DFT results

1. gaseous Ir(OMe)2, name: dimethoxoiridium: ωB97M-V//ωB97X-D3(BJ) (remark: a ground state's spin is unsure) spin multiplicity of the ground state 2
2. gaseous Hf(NCO)2⁻, anion of: bis(isocyanato)hafnium: ωB97M-V//ωB97X-D3(BJ) spin multiplicity of the ground state 2
3. gaseous GaH(AsH3), name: (arsine)hydridogallium: ωB97M-V//ωB97X-D3(BJ) spin multiplicity of the ground state 1
4. gaseous WCl3: ωB97M-V//PBE0-D3(BJ) ground-state spin multiplicity 4
5. gaseous WMe5⁺, cation of: pentamethyltungsten: ωB97M-V//ωB97X-D3(BJ) spin multiplicity of the ground state 1
6. gaseous ZrBr2⁺, cation of: zirconium dibromide: ωB97M-V//ωB97X-D3(BJ) spin multiplicity of the ground state 2
7. gaseous Ni(O2CH)⁺, cation of: (formato)nickel: ωB97M-V//ωB97X-D3(BJ) spin multiplicity of the ground state 3
8. gaseous AuBr⁺, cation of: gold monobromide: ωB97M-V//ωB97X-D3(BJ) spin multiplicity of the ground state 2
9. gaseous As(OMe)⁺, cation of: methoxoarsenic: ωB97M-V//ωB97X-D3(BJ) spin multiplicity of the ground state 2
10. gaseous MoHCl3: ωB97M-V//ωB97X-D3(BJ) ground-state spin multiplicity 3
11. gaseous TiF, name: titanium monofluoride: ωB97M-V//ωB97X-D3(BJ) spin multiplicity of the ground state 4
12. gaseous Ga(OiPr)2⁺, cation of: diisopropoxogallium: ωB97M-V//ωB97X-D3(BJ) spin multiplicity of the ground state 1
13. gaseous Mo(CO)(PF3)⁺, cation of: carbonyl(trifluorophosphine)molybdenum: ωB97M-V//ωB97X-D3(BJ) (remark: a ground state's spin is unsure) spin multiplicity of the ground state 6
14. gaseous TaBr2: ωB97M-V//PBE0-D3(BJ) (remark: a ground state's spin is unsure) ground-state spin multiplicity 4
15. gaseous Fe(CO)4(OH2)⁺, cation of: aquatetracarbonyliron: ωB97M-V//ωB97X-D3(BJ) spin multiplicity of the ground state 2
16. gaseous BMe(OiPr)⁻, anion of: isopropoxo(methyl)boron: ωB97M-V//ωB97X-D3(BJ) spin multiplicity of the ground state 1
17. gaseous FeO, name: iron monoxide: ωB97M-V//ωB97X-D3(BJ) spin multiplicity of the ground state 5
18. gaseous Bi(OH)2⁻, anion of: dihydroxobismuth: ωB97M-V//ωB97X-D3(BJ) spin multiplicity of the ground state 1
19. gaseous Mo(OMe)4: ωB97M-V//PBE0-D3(BJ) (remark: a ground state's spin is unsure) ground-state spin multiplicity 1
20. gaseous OsOCl⁻, anion of: chlorooxoosmium: ωB97M-V//ωB97X-D3(BJ) (remark: spin-contaminated) spin multiplicity of the ground state 1
21. gaseous ZrFCl⁻, anion of: chlorofluorozirconium: ωB97M-V//ωB97X-D3(BJ) (remark: a ground state's spin is unsure) spin multiplicity of the ground state 2
22. gaseous Cu(hfac)2(NCMe), NCMe: acetonitrile, hfac: hexafluoroacetylacetonato: ωB97M-V//PBE0-D3(BJ) ground-state spin multiplicity 2
23. gaseous W(NtBu)2⁻, anion of: bis(tert-butylimido)tungsten: ωB97M-V//ωB97X-D3(BJ) spin multiplicity of the ground state 2
24. gaseous NbCp(CO)4: ωB97M-V//PBE0-D3(BJ) ground-state spin multiplicity 1
25. gaseous Ru(NH2)3, name: triamidoruthenium: ωB97M-V//ωB97X-D3(BJ) spin multiplicity of the ground state 2
26. gaseous Sn(vinyl)⁻, anion of: vinyltin: ωB97M-V//ωB97X-D3(BJ) spin multiplicity of the ground state 3
27. gaseous Fe(CO)3(OH2), name: aquatricarbonyliron: ωB97M-V//ωB97X-D3(BJ) spin multiplicity of the ground state 3
28. gaseous BiH2⁻, anion of: bismuth dihydride: ωB97M-V//ωB97X-D3(BJ) spin multiplicity of the ground state 1
29. gaseous AlMe(OEt)⁻, anion of: ethoxo(methyl)aluminium: ωB97M-V//ωB97X-D3(BJ) spin multiplicity of the ground state 1
30. gaseous MoMe(CO)2⁻, anion of: dicarbonyl(methyl)molybdenum: ωB97M-V//ωB97X-D3(BJ) (remark: a ground state's spin is unsure) spin multiplicity of the ground state 3
31. gaseous AlCl(NHtBu)⁻, anion of: (tert-butylamido)chloroaluminium: ωB97M-V//ωB97X-D3(BJ) spin multiplicity of the ground state 1
32. gaseous TiCl2(NH3), name: amminedichlorotitanium: ωB97M-V//ωB97X-D3(BJ) spin multiplicity of the ground state 3